First-principles data

SevenNet-l3i5 (machine-learned potential) predicts that RbBrCl2 in R-3m, no. 166 has a volume of 33.4 Å3/atom.
MGGAC gives Al4NiAg2Co in Pmmm, no. 47 a magnetic moment per atom of 0.12 μB per atom.
HSE06 hybrid DFT predicts that Cu3NiPt2Pd2 in P4mm, no. 99 (1 + 1 superlattice) has an average DOS within approximately ±0.4 eV of the Fermi level of 0.365 states/eV per atom, a spin polarisation near the Fermi level of -15.61 % and a largest atomic spin magnetic moment of 1.339 μ_B.
rev-vdW-DF2 gives vanadium disulfide in P-3m1, no. 164 an average DOS within approximately ±0.4 eV of the Fermi level of 0.617 states/eV per atom.
SevenNet-0 (machine-learned potential) gives CdZn2Sb2 in P-3m1 a formation energy from the elements of -0.01 eV/atom.
DFT-LDA predicts that L12 Cu3Pt has an average DOS within approximately ±0.4 eV of the Fermi level of 0.480 states/eV per atom.
LAK predicts that phi-AgIn2 in I4/mcm (remark: doubtful: it includes the strain energy of another functional's geometry) has a formation energy from the elements of 0.04 eV/atom.
HSE06 hybrid DFT gives Ga2AgS3Br in Cm, no. 8 a volume of 24.3 Å3/atom.